Fe5Co6Ga in Immm
functional: r2SCAN
number of electrons in occupied 3d states per Fe atom: 6.6
mean energy of the filled iron 3d states measured from the Fermi level: -3.46 eV
number of electrons in occupied 3d states per Co atom: 7.8
mean energy of the filled cobalt 3d states measured from the Fermi level: -2.72 eV
number of electrons in occupied 4s states per Ga atom: 1.3
mean energy of the filled gallium 4s states measured from the Fermi level: -7.86 eV

CaRuF6 in R-3
functional: r2SCAN
number of electrons in occupied 4d states per Ru atom: 5.5
centroid of the occupied Ru 4d PDOS (E_VBM = 0): -4.15 eV
number of electrons in occupied 2p states per F atom: 5.6
centroid of the occupied F 2p PDOS (E_VBM = 0): -4.87 eV

Pd6PtIn2 in Fmmm
functional: r2SCAN
number of electrons in occupied 4d states per Pd atom: 9.3
mean energy of the filled palladium 4d states measured from the Fermi level: -2.59 eV
number of electrons in occupied 5d states per Pt atom: 9.1
mean energy of the filled platinum 5d states measured from the Fermi level: -2.75 eV
number of electrons in occupied 5s states per In atom: 1.0
mean energy of the filled indium 5s states measured from the Fermi level: -6.55 eV

CsCu3MnSe4 in P21/m
functional: r2SCAN
number of electrons in occupied 5p states per Cs atom: 6.0
mean energy of the filled cesium 5p states measured from the Fermi level: -8.35 eV
number of electrons in occupied 3d states per Cu atom: 9.7
mean energy of the filled copper 3d states measured from the Fermi level: -2.43 eV
number of electrons in occupied 3d states per Mn atom: 5.4
mean energy of the filled manganese 3d states measured from the Fermi level: -2.84 eV